Simulation summary

PBE0-D3(BJ) on r²SCAN+rVV10 geometries gives one H2 molecule in glassy GeSe$_{2}$ (at one cell's lowest site, centred 3.56 Å from the nearest atom of the undisturbed glass, closest contact H to Se 3.33 Å) (remark: not checked against measurements; a learned potential made the glass) an E$_{sol}$ (vs. free gas, < 0 if bound) of -0.16 eV. r2SCAN meta-GGA predicts that S trapped at a vacancy of N in TaN (P-6m2) (S next to 6 Ta and 8 N, including the vacancy's formation, S taken from H2S with release of H2, removed N referred to the pure element) (remark: not checked against measurements) has an energy of solution ΔE$_{sol}$ (ZPE not included) of 3.14 eV and an E$_{sol}$ (with ZPE) of 3.09 eV. optB86b-vdW on r²SCAN geometries gives platinum incorporated on the molybdenum sublattice in MoN (#62) (rich limits set by the pure elements or spontaneous vacancies, ignoring other compounds) (remark: not checked against measurements; the perfect host can distort, which makes this less sure) a solution energy of Pt under Mo-rich conditions, relative to bulk Pt of 3.90 eV and a solution energy of Pt under N-rich conditions, relative to bulk Pt of 2.83 eV. PBEsol on r²SCAN geometries predicts that vanadium incorporated on the hafnium sublattice in HfB$_{2}$ (#191) (remark: not checked against measurements; may not be converged with the cell's size) has a defect formation energy of dissolved V, chemical potentials fixed by bulk V and bulk Hf of 1.72 eV. r²SCAN+rVV10 on rescaled r²SCAN geometries gives iodine in an interstitial position in TiC (#225) (most stable site, I takes a site of C and pushes that atom out, I next to 6 Ti and 13 C, host C displaced off the lattice sites, I taken from HI with release of H2) (remark: not checked against measurements; the small cell strains the interstitial, raising its energy) an energy of solution ΔE$_{sol}$ (ZPE not included) of 9.70 eV and a ΔE$_{sol}$ (with r2SCAN ZPE correction) of 9.74 eV. PBEsol on r²SCAN geometries gives interstitial Be in Nb2N (P-31m) (remark: not checked against measurements) a heat of solution of Be from bulk beryllium of 2.04 eV. r2SCAN meta-GGA gives an Y atom inserted into amorphous Ni$_{50}$Ta$_{50}$ (relaxed from the largest voids, mean over sites) (remark: not checked against measurements; a learned potential made the glass) an insertion energy relative to bulk Y of 1.73 eV. RPBE on r²SCAN geometries predicts that molybdenum incorporated on the vanadium sublattice in V$_{2}$AlC (#194) (remark: not checked against measurements) has a defect formation energy of dissolved Mo, chemical potentials fixed by bulk Mo and bulk V of 0.61 eV. optB86b-vdW on r²SCAN geometries gives Hf on Si's site in ZrSi2 (Cmcm) (the lowest of the inequivalent sites) (remark: not checked against measurements) a defect formation energy of dissolved Hf, chemical potentials fixed by bulk Hf and bulk Si of 1.26 eV. r2SCAN meta-GGA predicts that palladium incorporated on the carbon sublattice in HfC (#225) (remark: not checked against measurements) has a solution energy of Pd relative to bulk Pd and diamond of 4.09 eV. r2SCAN meta-GGA predicts that Cd on C's site in Ti2CN (I41/amd) (an ordered alloy) (remark: not checked against measurements) has a solution energy of Cd relative to bulk Cd and diamond of 7.99 eV. optB86b-vdW on r²SCAN geometries gives a substitutional germanium atom in Hf (#194) (remark: not checked against measurements) a heat of solution of Ge from bulk germanium of -0.72 eV.